Computed values

Task: estimate the r2SCAN-D4//ωB97X-D3(BJ) result for dissociative electron attachment to gas-phase PbOCl yielding PbO⁻ + Cl (remark: not checked against measurements).
Answer: thermochemical threshold Eth(0 K) 1.20 eV

Q: What does ωB97M-V//ωB97X-D3(BJ) give for the gas-phase ion-pair formation e⁻ + GeH2(CF3) → GeH2⁺ (as loosely held pieces) + CF3⁻ + e⁻ (remark: not checked against measurements)?
A: The thermochemical threshold Eth(0 K) is 8.98 eV.

Task: estimate the CCSD(T)//ωB97X-D3(BJ) result for the gas-phase dissociative electron attachment e⁻ + W(OH)4 → W(OH)3⁻ + OH (remark: not checked against measurements).
Answer: thermochemical threshold Eth(0 K) 3.44 eV

Q: What does ωB97M-V//ωB97X-D3(BJ) give for the reaction SiH3F(g) + e⁻ → SiH2F⁺(g) + H(g) + 2e⁻ (remark: not checked against measurements)?
A: The thermochemical threshold Eth(0 K) is 11.96 eV.

Task: estimate the ωB97M-V//ωB97X-D3(BJ) result for the gas-phase dissociative electron attachment e⁻ + Cu(acac)(NH3) → Cu(NH3) + acac⁻ (acac: acetylacetonato) (remark: not checked against measurements).
Answer: thermochemical threshold Eth(0 K) 1.33 eV

Q: What does r2SCAN-D4//ωB97X-D3(BJ) give for the SnCl3⁺ + OH + 2e⁻ channel in electron ionization of gas-phase SnCl3(OH) (remark: not checked against measurements)?
A: The thermochemical threshold Eth(0 K) is 12.21 eV.

Q: What does ωB97M-V//ωB97X-D3(BJ) give for the dissociative (e,2e) reaction of gas-phase CH2CHO leading to neutral CHCHO and the H⁺ ion (parent molecule: vinoxy radical) (remark: not checked against measurements; a species has a lower, rearranged form)?
A: The thermochemical threshold Eth(0 K) is 18.15 eV.

Task: estimate the CCSD(T)//ωB97X-D3(BJ) result for the dissociative (e,2e) reaction of gas-phase SiH3Br leading to neutral SiH3 and the Br⁺ ion (remark: not checked against measurements).
Answer: thermochemical threshold Eth(0 K) 15.55 eV

Q: What does CCSD(T)//ωB97X-D3(BJ) give for the gas-phase ion-pair formation e⁻ + Mg(vinyl)2 → Mg(vinyl)⁺ + C2H3⁻ + e⁻ (remark: not checked against measurements)?
A: The thermochemical threshold Eth(0 K) is 9.13 eV.

Q: What does B2GP-PLYP-D3(BJ)//ωB97X-D3(BJ) give for the reaction Bi(SH)3(g) + e⁻ → Bi(SH)2⁻(g) + SH(g) (remark: not checked against measurements)?
A: The thermochemical threshold Eth(0 K) is 0.35 eV.

Task: estimate the ωB97M-V//ωB97X-D3(BJ) result for the gas-phase dissociative ionization e⁻ + Ta(NEt)Cl3 → TaCl3 + NEt⁺ (rearranged) + 2 e⁻ (remark: not checked against measurements; a ground state's spin is unsure; spin-contaminated).
Answer: thermochemical threshold Eth(0 K) 12.82 eV

Q: What does CCSD(T)//ωB97X-D3(BJ) give for the gas-phase ion-pair formation e⁻ + SiMe2(SH) → SiMe2⁺ + SH⁻ + e⁻ (remark: not checked against measurements)?
A: The thermochemical threshold Eth(0 K) is 8.40 eV.

Task: estimate the B2GP-PLYP-D3(BJ)//ωB97X-D3(BJ) result for the gas-phase ion-pair formation e⁻ + GeH2(OMe2) → GeH2⁻ + Me2O⁺ + e⁻ (remark: not checked against measurements).
Answer: thermochemical threshold Eth(0 K) 9.53 eV

Task: estimate the CCSD(T)//ωB97X-D3(BJ) result for electron-impact polar dissociation of P(OH) gas to OH⁻ + P⁺ (remark: not checked against measurements).
Answer: thermochemical threshold Eth(0 K) 12.34 eV

Q: What does B2GP-PLYP-D3(BJ)//ωB97X-D3(BJ) give for the gas-phase dissociative electron attachment e⁻ + HfCpCl2 → HfCl2 + Cp⁻ (remark: not checked against measurements; spin-contaminated)?
A: The thermochemical threshold Eth(0 K) is 2.96 eV.

Q: What does B2GP-PLYP-D3(BJ)//ωB97X-D3(BJ) give for the gas-phase dissociative electron attachment e⁻ + ZnCl(dmp) → Zn(dmp) + Cl⁻ (dmp: 3-dimethylaminopropyl) (remark: not checked against measurements)?
A: The thermochemical threshold Eth(0 K) is 1.37 eV.

Q: What does CCSD(T)//ωB97X-D3(BJ) give for electron-impact ion-pair formation from gas-phase WO2(NH2) giving WO(NH2)⁺ and O⁻ (remark: not checked against measurements; a ground state's spin is unsure)?
A: The thermochemical threshold Eth(0 K) is 13.78 eV.

Task: estimate the PBE0-D3(BJ)//ωB97X-D3(BJ) result for the gas-phase dissociative ionization e⁻ + SbH(NHMe)2 → Sb(NHMe)2 + H⁺ + 2 e⁻ (remark: not checked against measurements).
Answer: thermochemical threshold Eth(0 K) 16.28 eV

Q: What does PBE0-D3(BJ)//ωB97X-D3(BJ) give for the gas-phase dissociative electron attachment e⁻ + PdCp(NH2) → PdCp + NH2⁻ (remark: not checked against measurements; a structure keeps a stray imaginary mode)?
A: The thermochemical threshold Eth(0 K) is 1.70 eV.

Q: What does CCSD(T)//ωB97X-D3(BJ) give for the gas-phase ion-pair formation e⁻ + BMe(AsH3) → B(AsH3)⁺ + CH3⁻ + e⁻ (remark: not checked against measurements; a ground state's spin is unsure)?
A: The thermochemical threshold Eth(0 K) is 10.31 eV.

Task: estimate the B2GP-PLYP-D3(BJ)//ωB97X-D3(BJ) result for the gas-phase dissociative ionization e⁻ + ZnEt2(OMe2) → ZnEt(OMe2) + C2H5⁺ + 2 e⁻ (remark: not checked against measurements).
Answer: thermochemical threshold Eth(0 K) 10.93 eV

Q: What does ωB97M-V//ωB97X-D3(BJ) give for the gas-phase ion-pair formation e⁻ + Rh(dmae)2 → Rh(dmae)⁻ + dmae⁺ (rearranged) + e⁻ (dmae: 2-dimethylaminoethoxo) (remark: not checked against measurements; a ground state's spin is unsure)?
A: The thermochemical threshold Eth(0 K) is 9.31 eV.

Task: estimate the r2SCAN-D4//ωB97X-D3(BJ) result for the gas-phase dissociative ionization e⁻ + ZnMe(OSiH3) → Zn(OSiH3)⁺ + CH3 + 2 e⁻ (remark: not checked against measurements).
Answer: thermochemical threshold Eth(0 K) 11.96 eV

Q: What does CCSD(T)//ωB97X-D3(BJ) give for electron-impact ion-pair formation from gas-phase CClI2 giving CI2⁺ and Cl⁻ (remark: not checked against measurements)?
A: The thermochemical threshold Eth(0 K) is 7.61 eV.

Task: estimate the B2GP-PLYP-D3(BJ)//ωB97X-D3(BJ) result for electron-impact ion-pair formation from gas-phase MoOF giving MoO⁺ and F⁻ (remark: not checked against measurements; a ground state's spin is unsure).
Answer: thermochemical threshold Eth(0 K) 10.08 eV

Q: What does B2GP-PLYP-D3(BJ)//ωB97X-D3(BJ) give for the gas-phase dissociative electron attachment e⁻ + GaMe2(NMe2) → GaMe2⁻ + NMe2 (remark: not checked against measurements)?
A: The thermochemical threshold Eth(0 K) is 2.55 eV.

Task: estimate the B2GP-PLYP-D3(BJ)//ωB97X-D3(BJ) result for dissociative electron attachment to gas-phase CoF(OH) yielding F⁻ and Co(OH) (remark: not checked against measurements; an electronic state is unsure).
Answer: thermochemical threshold Eth(0 K) 2.18 eV

Q: What does PBE0-D3(BJ)//ωB97X-D3(BJ) give for dissociative electron attachment to gas-phase CFI2 yielding CFI⁻ + I (remark: not checked against measurements)?
A: The thermochemical threshold Eth(0 K) is -0.01 eV.

Q: What does CCSD(T)//ωB97X-D3(BJ) give for dissociative electron attachment to gas-phase CuClBr yielding Br⁻ and CuCl (remark: not checked against measurements)?
A: The thermochemical threshold Eth(0 K) is -1.26 eV.

Q: What does r2SCAN-D4//ωB97X-D3(BJ) give for the gas-phase dissociative ionization e⁻ + VF → V⁺ + F + 2 e⁻ (remark: not checked against measurements)?
A: The thermochemical threshold Eth(0 K) is 12.60 eV.

Q: What does PBE0-D3(BJ)//ωB97X-D3(BJ) give for the gas-phase dissociative electron attachment e⁻ + SiHCl2 → SiHCl⁻ + Cl (remark: not checked against measurements)?
A: The thermochemical threshold Eth(0 K) is 2.24 eV.

Task: estimate the CCSD(T)//ωB97X-D3(BJ) result for the gas-phase dissociative electron attachment e⁻ + ScCl2(NHMe) → ScCl(NHMe) + Cl⁻ (remark: not checked against measurements).
Answer: thermochemical threshold Eth(0 K) 1.91 eV